| Crystal | Symmetry | Case | Method | Work function φ [eV] |
|---|---|---|---|---|
| La7Rh6 | P6_3/m, No. 176 | (11-20) surface | DFT (r2SCAN) | 2.54 |
| BaSrScGaSnO3 | P4/nmm | (101) surface | DFT (r2SCAN) | 2.81 |
| BaPt2Au3 | P6/mmm, No. 191 | (21-30) surface | DFT (r2SCAN) | 3.93 |
| HfMnSi | Pnma, No. 62 | (201) surface | DFT (r2SCAN) | 3.94 |
| Mg2Cu3Ga | R-3m | (10-17) surface | DFT (r2SCAN) | 4.04 |
| Zr2C | P-3m1 | (01-13) surface | DFT (r2SCAN) | 3.31 |
| HfTa2AlB4 | P6_3/mmc, No. 194 | (10-14) surface | DFT (r2SCAN) | 4.29 |
| Zr5Pt2In4 | Pbam, No. 55 | (010) surface | DFT (r2SCAN) | 4.14 |